Compound	Symmetry	Case	Theory	Remark	Highest Γ-point phonon frequency [1/cm]
KAlSiO4	I-4	+1.2% biaxial strain in the (110) plane	PBEsol	without LO-TO splitting	995
NOClF$_4$	I4cm	-	HSE06+D3	without LO-TO splitting	2437
Li$_2$SiSSe$_2$	Imm2	cell parameters taken from Li$_2$GeSSe$_2$	PET-OMat-S (machine-learned potential)	without LO-TO splitting	464
YAuCuSi$_2$ (yttrium gold copper silicide)	I$\bar{4}$m2	-	PET-OMAD-S (machine-learned potential)	without LO-TO splitting	480